Simulation summary

| Crystal | System | Theory | Remark | ¹⁹⁷Au isotropic hyperfine coupling constant [MHz] | ¹⁹⁷Au hyperfine anisotropy parameter (A_∥ − a_iso)/2 [MHz] |
|---|---|---|---|---|---|
| silicon (Si) | Au_Si–Te_Si center, charge +1, spin 1, about C3v symmetry, nucleus: Au with 3 Si at 2.40 Å and 1 Te at 2.74 Å, part of the defect and with the most spin | HSE | transition-metal guests' couplings missed their lab check; the ground state is unsure; the orbital term is left out, and may be large | -53.0 | -11.4 |